Calculated properties

| crystal | space group | system | method | remark | result |
|---|---|---|---|---|---|
| YPtAs | P63/mmc, no. 194 | - | r²SCAN | - | atomic volume 20.2 Å³ per atom |
| Zr2HgBiN | P-3m1, no. 164 | - | r²SCAN | - | theoretical density 9.90 g/cm³; cohesion energy 4.70 eV atom⁻¹; DOS(E_F) 0.384 per eV per atom |
| ilmenite silver antimonate | - | - | r²SCAN | - | enthalpy of formation -1.13 eV atom⁻¹ |
| SmPdAu2 | P4/mmm | - | r²SCAN | - | enthalpy of formation -0.65 eV atom⁻¹ |
| Ca2ZnSi2O7 | P-421m, no. 113 | - | r²SCAN | - | ⟨γ⟩_Wulff 1.07 J/m^2; percentage of total facet area from the dominant form in the equilibrium morphology 54 %; Wulff shape flatness 1.45; elongation of the equilibrium crystal habit 1; sphericity of the equilibrium crystal shape 0.93; 5 nm particle formation energy -2.887 eV atom⁻¹ |
| Sc4O5S | P-3m1, no. 164 | - | r²SCAN | - | atomic volume 12.2 Å³ per atom |
| HgCd2F6 | Immm, no. 71 | (101) face | DD-RSH-CAM, with the vacuum from r2SCAN+rVV10 | - | ionization energy (IE) calculated with the DD-RSH-CAM hybrid functional 11.09 eV; E_vac − E_CBM (DD-RSH-CAM) 4.13 eV |
| CsCl-type ZrRu | - | (110) face | RPBE | on (110), nearest to Ru | RPBE activation energy for N2 dissociation from the gas phase 0.26 eV; DFT-RPBE N2 dissociation barrier relative to the adsorbed molecule 0.74 eV; RPBE transition-state energy for N2 dissociation 0.26 eV; final-state energy E_FS for N2 dissociation (adjacent fragments, RPBE) -0.26 eV |
| YZn (B2) at zinc richness 1 | - | - | PBE surface energies in the Wulff construction | - | relative surface area of {100} faces 8.28 % |
| La2CCl2 | Immm, no. 71 | - | r2SCAN+rVV10 | - | theoretical density 4.59 g/cm³; formation energy ΔE_cp relative to the most competing phases 106 meV atom⁻¹; cohesion energy 5.49 eV atom⁻¹; DOS(E_F) 0.20 per eV per atom |
| CsLiIr4Si4 | P4/mmm, no. 123 | - | PBE | - | net magnetization 0.00 Bohr magnetons per atom |
| KTh2Te6 | Amm2 | (001) surface, another cut | PBE | - | surface energy γ 0.33 J/m^2 |